Calculated properties

We ran r²SCAN on Sn2Ge4Te3Se3 [Cm] (remark: doubtful: it includes the strain energy of another functional's geometry) and found that its mixing energy relative to SnGe2Te3 and SnGe2Se3 in the Cm structure is 4.349 meV per atom.
We ran r²SCAN on Sn2Ge4TeSe5 [P1] (remark: doubtful: it includes the strain energy of another functional's geometry) and found that its mixing energy relative to SnGe2Te3 and SnGe2Se3 in the Cm structure is 2.648 meV per atom.